Relaxed structures from a DFT study of Mo substituting for Co at the coincidence interface of Si-terminated CoSi2(111) with Ta-terminated WC-type TaN(0001)

They can include metastable forms and reference structures, such as a clean host or a free molecule. Learned potentials proposed many of the starting structures, and made any amorphous part.

A periodic cell (Co34MoN36Si70Ta48), relaxed in r2SCAN with the first 45 atoms held:
189
Lattice="9.3964 3.255 0 -7.5171 6.51 0 -0.1639 0.9145 26.5371" pbc="T T T"
Si 1.687 0.742 0.128
Si -0.131 4.011 0.103
Si 3.576 4.045 0.129
Si 7.318 3.988 0.099
Si -3.946 4.058 0.101
Si -2.024 7.272 0.135
Si 1.707 7.274 0.096
N 1.868 2.199 21.622
N -0.972 2.737 21.575
N 6.531 3.838 21.599
N 3.727 4.382 21.619
N 0.939 4.903 21.608
N -1.88 5.462 21.583
N -4.708 6.033 21.604
N 5.61 6.568 21.572
N -2.832 8.194 21.626
N 2.803 7.103 21.67
N -0.011 7.632 21.677
N 1.852 9.805 21.669
Ta 0.573 3.221 23.025
Ta 5.259 4.99 23.018
Ta -3.072 6.56 23.031
Ta -2.212 3.837 23.082
Ta 8.086 4.396 23.073
Ta 2.438 5.461 23.113
Ta -0.325 5.97 23.085
Ta -5.94 7.055 23.11
Ta 4.397 7.661 23.074
Ta -1.253 8.77 23.114
Ta 3.425 2.756 23.169
Ta 1.547 8.18 23.328
Si 5.187 3.729 25.204
Si 1.699 3.808 25.207
Si 3.328 7.011 25.234
Si -0.369 7.232 25.238
Si -4.138 7.261 25.209
Si 1.672 10.322 25.232
Si -2.219 3.852 25.54
Co -0.35 2.758 25.626
Co -2.204 6.015 25.647
Co 5.301 6.028 25.629
Co -5.937 5.936 25.697
Co 1.456 6.027 25.702
Co -0.284 9.345 25.703
Co 3.421 2.764 26.134
Si -0.18 1.843 1.566
Si -5.812 5.099 1.575
Si -2.041 5.112 1.57
Si 1.696 5.109 1.578
Si 5.457 5.118 1.563
Si -0.167 8.37 1.58
Si 3.585 1.851 1.785
Co -3.923 4.028 2.329
Co -0.178 4.014 2.339
Co 7.334 4.034 2.335
Co 1.703 7.276 2.335
Co 1.67 0.745 2.366
Co 3.584 4.058 2.367
Co -2.017 7.263 2.376
Si -2.057 2.941 3.138
Si 1.694 2.938 3.131
Si 5.472 2.949 3.146
Si -3.929 6.186 3.138
Si -0.153 6.175 3.142
Si 3.59 6.219 3.115
Si 1.674 9.437 3.133
Si -3.927 4.034 4.634
Si -0.189 4.03 4.65
Si 7.333 4.041 4.646
Si 1.69 7.282 4.641
Si 1.696 0.761 4.661
Si 3.587 4.019 4.661
Si -2.056 7.291 4.671
Co 1.698 2.927 5.408
Co 5.47 2.946 5.435
Co -2.069 2.957 5.439
Co -3.924 6.202 5.423
Co -0.193 6.206 5.436
Co 3.591 6.199 5.381
Co 1.682 9.45 5.412
Si 1.706 5.108 6.096
Si 3.581 8.367 6.111
Si -0.19 1.862 6.16
Si 3.584 1.865 6.188
Si -2.058 5.114 6.225
Si 5.458 5.112 6.196
Si -0.187 8.376 6.221
Si 3.599 6.162 7.648
Si 1.689 2.943 7.694
Si -2.093 2.963 7.719
Si 5.463 2.964 7.719
Si -3.882 6.23 7.695
Si -0.234 6.224 7.714
Si 1.692 9.478 7.671
Co 1.677 5.122 8.353
Co 3.657 8.346 8.381
Co -0.24 1.87 8.474
Co 3.614 1.886 8.502
Co 5.419 5.114 8.535
Co -2.06 5.122 8.587
Co -0.181 8.404 8.581
Si 1.75 7.28 8.932
Si -5.813 7.288 9.032
Si -3.865 3.981 9.298
Si 3.492 4.046 9.291
Si -0.153 4.052 9.259
Si 7.265 4.072 9.303
Si -2.087 7.282 9.349
Si 1.613 5.42 10.545
Si 3.818 8.22 10.618
Si 3.441 1.778 10.746
Si -0.267 1.875 10.68
Si 5.274 5.123 10.818
Si -0.457 8.517 10.817
Si -2.002 5.103 10.89
Co 1.67 7.74 11.104
Co -6.017 7.027 11.218
Co 0.052 4.156 11.659
Co 7.098 4.077 11.769
Co -3.866 3.9 11.9
Co -2.15 7.21 11.9
Mo 3.121 4.153 11.966
Si 0.097 6.55 12.104
Si -1.812 2.918 12.231
Si 5.179 2.969 12.208
Si 1.556 2.378 12.282
Si -4.247 6.16 12.269
Si 3.263 6.6 12.28
Si 1.567 9.642 12.307
Ta 5.316 4.928 14.209
Ta -5.98 7.091 14.28
Ta 1.569 8.094 14.335
Ta 3.432 2.735 14.363
Ta 0.564 3.329 14.379
Ta 8.111 4.395 14.368
Ta 2.467 5.43 14.426
Ta -0.372 5.985 14.422
Ta -3.1 6.568 14.443
Ta 4.401 7.651 14.395
Ta -1.212 8.697 14.355
Ta -2.238 3.892 14.451
N 1.855 2.208 15.811
N 6.552 3.843 15.792
N 3.75 4.372 15.795
N -4.717 6.022 15.834
N 5.605 6.55 15.835
N 2.811 7.085 15.841
N 1.857 9.79 15.8
N -0.975 2.756 15.854
N 0.92 4.912 15.885
N -1.909 5.481 15.92
N 0.002 7.625 15.856
N -2.804 8.189 15.856
Ta 5.306 4.921 17.245
Ta 3.432 2.752 17.269
Ta 0.608 3.288 17.282
Ta -2.216 3.834 17.297
Ta 8.125 4.375 17.268
Ta 2.493 5.463 17.291
Ta -0.327 6.009 17.309
Ta -3.155 6.56 17.302
Ta -5.974 7.093 17.261
Ta 4.36 7.637 17.282
Ta 1.553 8.179 17.284
Ta -1.263 8.724 17.277
N 1.865 2.205 18.723
N -0.96 2.743 18.726
N 6.557 3.837 18.715
N 3.742 4.378 18.722
N 0.926 4.92 18.735
N -1.893 5.468 18.74
N -4.724 6.013 18.727
N 5.612 6.549 18.72
N 2.796 7.098 18.744
N -0.01 7.641 18.747
N -2.834 8.189 18.733
N 1.86 9.8 18.733
Ta 3.427 2.754 20.189
Ta 0.612 3.29 20.168
Ta -2.212 3.837 20.166
Ta 8.119 4.371 20.176
Ta 5.301 4.922 20.157
Ta 2.49 5.469 20.193
Ta -0.321 6.01 20.192
Ta -3.15 6.558 20.174
Ta -5.974 7.093 20.187
Ta 4.36 7.645 20.181
Ta 1.548 8.18 20.235
Ta -1.269 8.72 20.192

A periodic cell (Co34MoN36Si70Ta48), relaxed in r2SCAN with the first 45 atoms held:
189
Lattice="9.3964 3.255 0 -7.5171 6.51 0 -0.1639 0.9145 26.5371" pbc="T T T"
Si 1.687 0.742 0.128
Si -0.131 4.011 0.103
Si 3.576 4.045 0.129
Si 7.318 3.988 0.099
Si -3.946 4.058 0.101
Si -2.024 7.272 0.135
Si 1.707 7.274 0.096
N 1.868 2.199 21.622
N -0.972 2.737 21.575
N 6.531 3.838 21.599
N 3.727 4.382 21.619
N 0.939 4.903 21.608
N -1.88 5.462 21.583
N -4.708 6.033 21.604
N 5.61 6.568 21.572
N -2.832 8.194 21.626
N 2.803 7.103 21.67
N -0.011 7.632 21.677
N 1.852 9.805 21.669
Ta 0.573 3.221 23.025
Ta 5.259 4.99 23.018
Ta -3.072 6.56 23.031
Ta -2.212 3.837 23.082
Ta 8.086 4.396 23.073
Ta 2.438 5.461 23.113
Ta -0.325 5.97 23.085
Ta -5.94 7.055 23.11
Ta 4.397 7.661 23.074
Ta -1.253 8.77 23.114
Ta 3.425 2.756 23.169
Ta 1.547 8.18 23.328
Si 5.187 3.729 25.204
Si 1.699 3.808 25.207
Si 3.328 7.011 25.234
Si -0.369 7.232 25.238
Si -4.138 7.261 25.209
Si 1.672 10.322 25.232
Si -2.219 3.852 25.54
Co -0.35 2.758 25.626
Co -2.204 6.015 25.647
Co 5.301 6.028 25.629
Co -5.937 5.936 25.697
Co 1.456 6.027 25.702
Co -0.284 9.345 25.703
Co 3.421 2.764 26.134
Si -0.083 1.89 1.579
Si -5.717 5.146 1.589
Si -1.944 5.15 1.58
Si 1.791 5.158 1.588
Si 5.553 5.162 1.575
Si -0.075 8.413 1.588
Si 3.724 1.918 1.792
Co -3.817 4.078 2.346
Co -0.064 4.063 2.348
Co 7.451 4.083 2.344
Co 1.813 7.331 2.349
Co 1.8 0.811 2.369
Co 3.695 4.12 2.384
Co -1.899 7.306 2.395
Si -3.8 6.243 3.15
Si 1.812 9.502 3.149
Si -1.929 2.999 3.156
Si 1.829 3.003 3.162
Si 5.603 3.007 3.156
Si -0.02 6.23 3.166
Si 3.712 6.282 3.153
Si 1.941 0.889 4.68
Si -3.701 4.137 4.664
Si 0.062 4.126 4.663
Si 3.824 4.15 4.686
Si 7.58 4.149 4.661
Si -1.803 7.389 4.692
Si 1.921 7.39 4.666
Co 5.721 3.063 5.441
Co -3.682 6.315 5.441
Co 3.819 6.327 5.442
Co 1.955 9.574 5.44
Co -1.808 3.073 5.457
Co 1.96 3.065 5.459
Co 0.074 6.286 5.468
Si 0.081 1.991 6.195
Si 3.856 1.996 6.218
Si -5.555 5.23 6.206
Si 1.972 5.241 6.231
Si 5.714 5.242 6.192
Si 0.089 8.476 6.188
Si -1.785 5.236 6.259
Si -1.702 3.143 7.743
Si 5.837 3.102 7.72
Si 2.107 3.161 7.73
Si 0.166 6.326 7.747
Si -3.565 6.374 7.671
Si 3.916 6.363 7.719
Si 2.074 9.636 7.71
Co 0.215 2.109 8.528
Co -5.413 5.27 8.535
Co 5.81 5.278 8.507
Co 0.251 8.51 8.499
Co 3.997 2.051 8.554
Co -1.719 5.315 8.648
Co 2.072 5.293 8.574
Si 7.717 4.199 9.111
Si -5.485 7.507 9.067
Si -3.549 4.1 9.278
Si 3.965 4.231 9.302
Si 2.111 7.449 9.289
Si -1.544 7.521 9.311
Si 0.179 4.283 9.372
Mo -3.619 6.463 10.276
Si 0.367 2.205 10.757
Si 4.261 2.259 10.822
Si -5.405 5.055 10.809
Si 2.167 5.337 10.838
Si 5.979 5.318 10.784
Si 0.312 8.578 10.769
Si -1.554 5.299 11.046
Co 7.96 4.246 11.32
Co 4.031 4.198 11.797
Co 2.291 7.504 11.814
Co -1.57 7.551 11.815
Co -3.391 4.145 11.911
Co 0.345 4.401 11.91
Si 2.097 3.098 12.173
Si 4.115 6.293 12.206
Si 0.399 6.621 12.229
Si -1.434 2.97 12.266
Si 6.136 3.32 12.251
Si -4.795 7.173 12.26
Si 2.125 9.707 12.31
Ta 2.388 5.415 14.154
Ta 3.385 2.699 14.339
Ta 8.04 4.324 14.272
Ta 5.213 4.876 14.292
Ta -3.216 6.5 14.328
Ta 4.278 7.659 14.345
Ta 0.493 3.272 14.356
Ta -2.335 3.836 14.415
Ta -0.475 5.942 14.417
Ta -6.035 7.092 14.448
Ta 1.478 8.114 14.367
Ta -1.323 8.611 14.428
N 1.814 2.204 15.839
N -1.033 2.717 15.816
N 6.489 3.806 15.795
N 3.683 4.356 15.754
N 0.864 4.879 15.794
N -4.771 5.989 15.846
N 5.527 6.531 15.818
N 2.728 7.053 15.786
N -2.896 8.135 15.843
N 1.788 9.767 15.826
N -1.985 5.437 15.873
N -0.067 7.582 15.862
Ta 5.253 4.902 17.242
Ta 2.44 5.44 17.229
Ta 3.381 2.736 17.263
Ta 0.563 3.271 17.263
Ta -2.266 3.81 17.276
Ta 8.073 4.355 17.255
Ta -0.375 5.981 17.286
Ta -3.202 6.532 17.279
Ta -6.021 7.073 17.291
Ta 4.31 7.611 17.264
Ta 1.498 8.15 17.285
Ta -1.317 8.698 17.285
N 1.832 2.196 18.724
N -0.994 2.73 18.711
N 6.523 3.824 18.71
N 3.7 4.368 18.705
N 0.897 4.907 18.71
N -1.928 5.45 18.723
N -4.754 5.993 18.723
N 5.575 6.536 18.711
N 2.762 7.076 18.724
N -0.045 7.62 18.743
N -2.872 8.17 18.726
N 1.821 9.784 18.735
Ta 3.409 2.748 20.186
Ta 0.594 3.284 20.16
Ta -2.23 3.83 20.159
Ta 8.101 4.365 20.173
Ta 5.28 4.915 20.152
Ta 2.472 5.46 20.177
Ta -0.338 5.999 20.183
Ta -3.166 6.548 20.168
Ta -5.991 7.085 20.191
Ta 4.341 7.635 20.175
Ta 1.531 8.17 20.232
Ta -1.287 8.712 20.19

A slab (Co34MoN36Si70Ta48), relaxed in r2SCAN with the first 45 atoms held:
189
Lattice="9.3964 3.255 0 -7.5171 6.51 0 0 0 37.41" pbc="T T F"
N -0.974 2.744 13.722
N -3.788 3.32 13.722
N 6.529 3.841 13.749
N 0.934 4.908 13.749
N -1.882 5.469 13.722
N -4.71 6.039 13.749
N -0.03 0.044 13.817
N 4.682 1.687 13.768
N 1.865 2.205 13.768
N 3.722 4.386 13.768
N 2.799 7.108 13.817
N -0.016 7.635 13.817
Ta -1.312 1.146 15.223
Ta 0.571 3.227 15.17
Ta -2.215 3.844 15.227
Ta -5.002 4.412 15.223
Ta 5.255 4.995 15.17
Ta -0.329 5.974 15.223
Ta -3.073 6.565 15.17
Ta 1.574 0.55 15.258
Ta 6.261 2.263 15.258
Ta 3.423 2.759 15.314
Ta 2.434 5.465 15.258
Ta 1.544 8.184 15.473
Si -0.207 0.553 17.38
Si 5.188 3.728 17.352
Si 1.702 3.803 17.352
Si 3.328 7.006 17.38
Si -0.368 7.228 17.38
Si -4.138 7.257 17.352
Si -2.215 3.844 17.686
Co -0.345 2.753 17.779
Co 7.234 2.831 17.846
Co -5.937 5.933 17.846
Co -2.204 6.009 17.779
Co 1.456 6.023 17.846
Co 5.302 6.026 17.779
Co 3.423 2.759 18.279
Si 1.526 1.652 18.813
Si -0.294 4.922 18.784
Si 7.155 4.897 18.784
Si -4.108 4.968 18.784
Si 3.413 4.956 18.813
Si -2.187 8.18 18.813
Si 1.544 8.184 18.778
Mo 0.917 4.934 4.554
Ta 1.54 0.572 6.498
Ta -1.279 1.114 6.497
Ta 6.23 2.228 6.498
Ta 3.398 2.781 6.49
Ta 0.604 3.302 6.503
Ta -2.185 3.855 6.486
Ta -5.019 4.394 6.497
Ta 5.318 4.934 6.494
Ta 2.483 5.473 6.506
Ta -0.335 6.015 6.505
Ta -3.169 6.567 6.494
Ta 1.537 8.154 6.498
N -0.023 0.043 7.97
N 4.674 1.676 7.964
N 1.878 2.203 7.991
N -0.986 2.754 7.988
N -3.781 3.303 7.961
N 6.555 3.843 7.975
N 3.75 4.369 7.99
N 0.918 4.93 7.986
N -1.922 5.461 7.988
N -4.722 6.015 7.975
N 2.795 7.124 7.995
N -0.012 7.665 7.996
Ta 1.543 0.59 9.411
Ta -1.276 1.131 9.408
Ta 6.244 2.216 9.411
Ta 3.426 2.757 9.408
Ta 0.604 3.298 9.407
Ta -2.219 3.843 9.399
Ta -5.037 4.388 9.408
Ta 5.3 4.928 9.403
Ta 2.485 5.474 9.415
Ta -0.336 6.017 9.412
Ta -3.154 6.557 9.403
Ta 1.544 8.189 9.422
N -0.024 0.041 10.883
N 4.677 1.679 10.869
N 1.86 2.212 10.869
N -0.965 2.754 10.86
N -3.784 3.306 10.86
N 6.554 3.842 10.862
N 3.733 4.386 10.868
N 0.92 4.93 10.863
N -1.898 5.473 10.86
N -4.722 6.016 10.862
N 2.793 7.104 10.883
N -0.017 7.644 10.883
Ta 1.541 0.589 12.33
Ta -1.28 1.123 12.319
Ta 6.244 2.214 12.33
Ta 3.423 2.759 12.33
Ta 0.607 3.297 12.303
Ta -2.215 3.844 12.299
Ta -5.038 4.396 12.319
Ta 5.297 4.929 12.303
Ta 2.485 5.475 12.33
Ta -0.326 6.014 12.319
Ta -3.152 6.562 12.303
Ta 1.544 8.184 12.375
Si -0.339 2.749 20.259
Si 7.19 2.763 20.269
Si -5.971 6.006 20.269
Si -2.202 6.014 20.259
Si 1.538 6.019 20.268
Si 5.298 6.024 20.26
Si 3.424 2.76 20.471
Co -4.085 4.933 21.033
Co -0.336 4.921 21.028
Co 7.178 4.934 21.031
Co 1.545 8.185 21.038
Co 1.509 1.653 21.071
Co 3.423 4.972 21.07
Co -2.179 8.163 21.07
Si -0.361 0.578 21.847
Si -2.213 3.844 21.831
Si 1.537 3.847 21.843
Si 5.309 3.849 21.84
Si -4.092 7.091 21.847
Si -0.311 7.08 21.842
Si 3.428 7.129 21.848
Si -0.332 4.927 23.349
Si 1.548 1.673 23.381
Si -4.09 4.928 23.357
Si 3.427 4.935 23.378
Si 7.182 4.932 23.353
Si -2.205 8.182 23.377
Si 1.544 8.189 23.363
Co -0.339 0.595 24.141
Co -2.21 3.843 24.124
Co 1.547 3.847 24.131
Co 5.307 3.844 24.126
Co -4.086 7.094 24.14
Co -0.328 7.091 24.132
Co 3.422 7.106 24.142
Si -0.333 2.761 24.898
Si 3.427 2.757 24.893
Si 7.183 2.756 24.888
Si -5.973 6.018 24.892
Si -2.21 6.008 24.898
Si 1.548 6.013 24.903
Si 5.304 6.015 24.884
Si -0.332 0.603 26.446
Si -2.218 3.844 26.418
Si 1.553 3.833 26.42
Si 5.307 3.841 26.428
Si -4.073 7.09 26.444
Si -0.321 7.101 26.422
Si 3.415 7.091 26.447
Co -0.337 2.782 27.213
Co 3.427 2.756 27.194
Co 7.187 2.752 27.19
Co -5.969 6.014 27.188
Co -2.181 6.005 27.215
Co 1.534 5.992 27.217
Co 5.308 6.013 27.188
Si 1.546 1.664 27.965
Si -4.092 4.935 27.958
Si -0.327 4.925 27.982
Si 3.439 4.924 27.966
Si 7.183 4.916 27.959
Si -2.214 8.188 27.965
Si 1.559 8.18 27.963
Si 3.44 2.748 29.485
Si -0.341 2.802 29.499
Si 7.191 2.767 29.484
Si -5.966 6.011 29.491
Si -2.163 6.005 29.496
Si 1.521 5.976 29.499
Si 5.296 6.006 29.483
Co 1.488 1.689 30.258
Co 3.405 4.942 30.261
Co 7.214 4.938 30.252
Co -4.036 4.97 30.251
Co 1.566 8.116 30.255
Co -2.208 8.151 30.259
Si -0.338 0.513 30.89
Si -2.315 3.779 30.909
Si 1.66 3.774 30.918
Si 5.309 3.841 30.899
Si -4.146 7.141 30.893
Si 3.5 7.127 30.892
Si -0.325 7.221 30.918

A slab (Co34MoN36Si70Ta48), relaxed in r2SCAN with the first 45 atoms held:
189
Lattice="9.3964 3.255 0 -7.5171 6.51 0 0 0 37.41" pbc="T T F"
N -0.974 2.744 13.722
N -3.788 3.32 13.722
N 6.529 3.841 13.749
N 0.934 4.908 13.749
N -1.882 5.469 13.722
N -4.71 6.039 13.749
N -0.03 0.044 13.817
N 4.682 1.687 13.768
N 1.865 2.205 13.768
N 3.722 4.386 13.768
N 2.799 7.108 13.817
N -0.016 7.635 13.817
Ta -1.312 1.146 15.223
Ta 0.571 3.227 15.17
Ta -2.215 3.844 15.227
Ta -5.002 4.412 15.223
Ta 5.255 4.995 15.17
Ta -0.329 5.974 15.223
Ta -3.073 6.565 15.17
Ta 1.574 0.55 15.258
Ta 6.261 2.263 15.258
Ta 3.423 2.759 15.314
Ta 2.434 5.465 15.258
Ta 1.544 8.184 15.473
Si -0.207 0.553 17.38
Si 5.188 3.728 17.352
Si 1.702 3.803 17.352
Si 3.328 7.006 17.38
Si -0.368 7.228 17.38
Si -4.138 7.257 17.352
Si -2.215 3.844 17.686
Co -0.345 2.753 17.779
Co 7.234 2.831 17.846
Co -5.937 5.933 17.846
Co -2.204 6.009 17.779
Co 1.456 6.023 17.846
Co 5.302 6.026 17.779
Co 3.423 2.759 18.279
Si 1.526 1.652 18.813
Si -0.294 4.922 18.784
Si 7.155 4.897 18.784
Si -4.108 4.968 18.784
Si 3.413 4.956 18.813
Si -2.187 8.18 18.813
Si 1.544 8.184 18.778
Ta 1.543 0.589 6.506
Ta -1.275 1.131 6.505
Ta 6.243 2.217 6.506
Ta 3.423 2.76 6.504
Ta 0.605 3.302 6.502
Ta -2.215 3.845 6.5
Ta -5.035 4.388 6.505
Ta 5.302 4.929 6.502
Ta 2.483 5.473 6.506
Ta -0.335 6.016 6.505
Ta -3.155 6.558 6.502
Ta 1.544 8.185 6.511
N -0.022 0.045 7.985
N 4.677 1.676 7.98
N 1.858 2.216 7.98
N -0.962 2.758 7.977
N -3.782 3.303 7.977
N 6.555 3.844 7.98
N 3.735 4.387 7.98
N 0.918 4.93 7.98
N -1.901 5.473 7.977
N -4.721 6.015 7.98
N 2.795 7.101 7.985
N -0.02 7.643 7.985
Ta 1.543 0.589 9.412
Ta -1.275 1.13 9.409
Ta 6.243 2.216 9.412
Ta 3.423 2.759 9.409
Ta 0.605 3.301 9.405
Ta -2.215 3.844 9.401
Ta -5.036 4.388 9.409
Ta 5.301 4.929 9.405
Ta 2.483 5.473 9.412
Ta -0.334 6.016 9.409
Ta -3.154 6.558 9.405
Ta 1.544 8.184 9.424
N -0.024 0.041 10.88
N 4.677 1.679 10.866
N 1.86 2.213 10.866
N -0.964 2.755 10.858
N -3.784 3.306 10.857
N 6.554 3.842 10.863
N 3.732 4.386 10.866
N 0.92 4.93 10.862
N -1.897 5.473 10.857
N -4.722 6.017 10.863
N 2.793 7.104 10.88
N -0.017 7.643 10.88
Ta 1.541 0.589 12.331
Ta -1.28 1.123 12.32
Ta 6.244 2.214 12.331
Ta 3.423 2.759 12.331
Ta 0.607 3.297 12.304
Ta -2.215 3.844 12.299
Ta -5.039 4.396 12.32
Ta 5.297 4.929 12.304
Ta 2.485 5.475 12.331
Ta -0.325 6.014 12.321
Ta -3.152 6.562 12.304
Ta 1.544 8.184 12.376
Si -0.34 2.748 20.261
Si 7.188 2.765 20.27
Si -5.97 6.006 20.268
Si -2.203 6.015 20.257
Si 1.538 6.019 20.269
Si 5.299 6.022 20.259
Si 3.423 2.755 20.471
Co -4.081 4.931 21.03
Co -0.337 4.921 21.03
Co 7.176 4.935 21.036
Co 1.544 8.188 21.037
Co 1.509 1.648 21.074
Co 3.423 4.968 21.065
Co -2.181 8.163 21.069
Si -2.213 3.842 21.843
Si 1.535 3.844 21.834
Si 5.309 3.849 21.843
Si -0.312 7.082 21.837
Si 3.43 7.13 21.828
Si -0.364 0.58 21.857
Si -4.091 7.087 21.852
Si 1.543 1.66 23.383
Si -4.078 4.931 23.352
Si -0.339 4.924 23.352
Si 3.425 4.93 23.369
Si 7.181 4.934 23.36
Si -2.215 8.18 23.377
Si 1.543 8.194 23.359
Co -2.209 3.843 24.145
Co 1.541 3.832 24.115
Co 5.3 3.84 24.133
Co -4.085 7.087 24.15
Co -0.341 7.096 24.121
Co 3.437 7.112 24.109
Co -0.347 0.595 24.158
Si 1.548 6.012 24.822
Si -0.335 2.764 24.926
Si 3.417 2.75 24.888
Si 7.175 2.752 24.894
Si -5.976 6.015 24.895
Si -2.204 6.007 24.927
Si 5.306 6.013 24.885
Si 1.535 3.845 26.412
Si 5.294 3.831 26.431
Si -0.333 7.098 26.424
Si 3.456 7.108 26.4
Si -0.337 0.615 26.463
Si -2.22 3.838 26.455
Si -4.079 7.067 26.457
Co 1.577 6.029 27.086
Co 3.397 2.741 27.183
Co 7.172 2.76 27.203
Co -5.977 5.996 27.201
Co 5.295 5.999 27.195
Co -0.327 2.805 27.264
Co -2.169 5.994 27.26
Si 3.43 4.89 27.94
Si 1.523 8.206 27.942
Si 1.529 1.646 27.982
Si -4.083 4.914 27.988
Si 7.183 4.945 27.976
Si -2.229 8.181 27.977
Si -0.269 4.961 28.109
Si 1.689 6.1 29.252
Si 3.341 2.72 29.467
Si 7.118 2.79 29.492
Si -6.025 5.888 29.505
Si 5.211 5.962 29.489
Si -0.314 2.795 29.588
Si -2.153 6.005 29.58
Co 7.131 4.975 30.25
Co -2.316 8.239 30.249
Co 1.507 1.499 30.259
Co -4.067 4.853 30.271
Co 3.237 4.887 30.301
Co 1.429 8.054 30.303
Mo 0.084 5.172 30.724
Si -0.411 0.513 30.881
Si 5.22 3.882 30.884
Si -4.102 7.03 30.869
Si 3.443 7.085 30.933
Si -2.091 3.907 30.999
Si 1.701 3.439 31.196
Si -0.563 7.456 31.215

A slab (Co34MoN36Si70Ta48), relaxed in r2SCAN with the first 45 atoms held:
189
Lattice="9.3964 3.255 0 -7.5171 6.51 0 0 0 37.41" pbc="T T F"
N -0.974 2.744 13.722
N -3.788 3.32 13.722
N 6.529 3.841 13.749
N 0.934 4.908 13.749
N -1.882 5.469 13.722
N -4.71 6.039 13.749
N -0.03 0.044 13.817
N 4.682 1.687 13.768
N 1.865 2.205 13.768
N 3.722 4.386 13.768
N 2.799 7.108 13.817
N -0.016 7.635 13.817
Ta -1.312 1.146 15.223
Ta 0.571 3.227 15.17
Ta -2.215 3.844 15.227
Ta -5.002 4.412 15.223
Ta 5.255 4.995 15.17
Ta -0.329 5.974 15.223
Ta -3.073 6.565 15.17
Ta 1.574 0.55 15.258
Ta 6.261 2.263 15.258
Ta 3.423 2.759 15.314
Ta 2.434 5.465 15.258
Ta 1.544 8.184 15.473
Si -0.207 0.553 17.38
Si 5.188 3.728 17.352
Si 1.702 3.803 17.352
Si 3.328 7.006 17.38
Si -0.368 7.228 17.38
Si -4.138 7.257 17.352
Si -2.215 3.844 17.686
Co -0.345 2.753 17.779
Co 7.234 2.831 17.846
Co -5.937 5.933 17.846
Co -2.204 6.009 17.779
Co 1.456 6.023 17.846
Co 5.302 6.026 17.779
Co 3.423 2.759 18.279
Si 1.526 1.652 18.813
Si -0.294 4.922 18.784
Si 7.155 4.897 18.784
Si -4.108 4.968 18.784
Si 3.413 4.956 18.813
Si -2.187 8.18 18.813
Si 1.544 8.184 18.778
Ta 1.543 0.589 6.506
Ta -1.275 1.131 6.505
Ta 6.243 2.217 6.506
Ta 3.423 2.76 6.504
Ta 0.605 3.302 6.502
Ta -2.215 3.845 6.5
Ta -5.035 4.388 6.505
Ta 5.302 4.929 6.502
Ta 2.483 5.473 6.506
Ta -0.335 6.016 6.505
Ta -3.155 6.558 6.502
Ta 1.544 8.185 6.511
N -0.022 0.045 7.984
N 4.677 1.676 7.98
N 1.858 2.216 7.98
N -0.962 2.758 7.977
N -3.782 3.303 7.977
N 6.555 3.844 7.98
N 3.735 4.387 7.98
N 0.918 4.93 7.98
N -1.901 5.473 7.977
N -4.721 6.015 7.98
N 2.795 7.101 7.984
N -0.02 7.643 7.984
Ta 1.543 0.589 9.412
Ta -1.275 1.13 9.409
Ta 6.243 2.216 9.412
Ta 3.423 2.759 9.409
Ta 0.605 3.301 9.405
Ta -2.215 3.844 9.4
Ta -5.036 4.388 9.409
Ta 5.301 4.929 9.405
Ta 2.483 5.473 9.412
Ta -0.334 6.016 9.409
Ta -3.154 6.558 9.405
Ta 1.544 8.184 9.424
N -0.024 0.041 10.88
N 4.678 1.679 10.866
N 1.86 2.213 10.866
N -0.964 2.755 10.858
N -3.784 3.306 10.857
N 6.554 3.842 10.863
N 3.732 4.386 10.866
N 0.92 4.93 10.862
N -1.897 5.473 10.857
N -4.722 6.017 10.863
N 2.793 7.104 10.88
N -0.017 7.643 10.88
Ta 1.541 0.589 12.331
Ta -1.28 1.123 12.32
Ta 6.244 2.214 12.331
Ta 3.423 2.759 12.331
Ta 0.607 3.297 12.304
Ta -2.215 3.844 12.299
Ta -5.038 4.396 12.32
Ta 5.297 4.929 12.304
Ta 2.485 5.475 12.331
Ta -0.325 6.014 12.321
Ta -3.152 6.562 12.304
Ta 1.544 8.184 12.376
Si -0.338 2.75 20.259
Si 7.191 2.763 20.27
Si -5.971 6.006 20.267
Si -2.202 6.014 20.257
Si 1.538 6.016 20.269
Si 5.299 6.023 20.259
Si 3.428 2.759 20.472
Co -4.085 4.93 21.03
Co -0.337 4.922 21.033
Co 7.178 4.936 21.032
Co 1.547 8.183 21.038
Co 1.512 1.654 21.064
Co 3.425 4.966 21.068
Co -2.176 8.164 21.069
Si -0.362 0.578 21.842
Si -2.213 3.844 21.84
Si 1.536 3.845 21.843
Si 5.312 3.85 21.842
Si -4.091 7.089 21.832
Si -0.31 7.082 21.849
Si 3.43 7.126 21.841
Si -4.084 4.925 23.348
Si 1.544 1.675 23.365
Si -0.326 4.925 23.355
Si 3.433 4.936 23.377
Si 7.188 4.935 23.355
Si -2.196 8.181 23.371
Si 1.542 8.181 23.361
Co -0.333 0.59 24.133
Co -2.205 3.85 24.144
Co 1.552 3.842 24.137
Co 5.312 3.842 24.134
Co -4.084 7.096 24.113
Co -0.328 7.085 24.147
Co 3.43 7.105 24.134
Si -0.333 2.762 24.895
Si 3.434 2.772 24.901
Si 7.191 2.752 24.898
Si -5.979 6.003 24.899
Si -2.199 6.006 24.925
Si 1.555 6.012 24.904
Si 5.311 6.014 24.891
Si -4.099 7.103 26.329
Si -0.321 0.571 26.418
Si 5.328 3.841 26.427
Si -2.191 3.852 26.447
Si 1.584 3.86 26.422
Si -0.324 7.074 26.446
Si 3.423 7.082 26.432
Co -0.324 2.768 27.216
Co 3.463 2.765 27.214
Co 7.226 2.753 27.208
Co -5.965 5.986 27.209
Co 1.554 6.004 27.219
Co 5.322 5.987 27.199
Co -2.242 6.035 27.269
Si 1.474 1.718 27.848
Si -4.108 4.787 27.995
Si -0.32 4.931 27.98
Si 3.447 4.929 27.99
Si 7.199 4.923 27.98
Si 1.561 8.158 27.996
Si -2.087 8.263 28.005
Mo -4.14 7.13 28.845
Si -0.241 2.715 29.535
Si 7.225 2.736 29.535
Si 1.586 6.009 29.521
Si 5.343 5.992 29.536
Si 3.519 2.881 29.591
Si -6.042 5.879 29.581
Si -2.054 5.935 29.574
Co -0.267 4.861 30.301
Co 3.475 4.905 30.331
Co 7.259 4.934 30.276
Co 1.581 8.166 30.339
Co -4.062 4.895 30.356
Co -2.145 8.168 30.365
Si -2.188 3.808 30.932
Si -0.399 0.536 30.955
Si 1.588 3.946 30.985
Si 5.425 3.86 30.956
Si 3.466 7.022 30.986
Si -0.259 7.059 30.979
Si -3.565 6.798 31.396
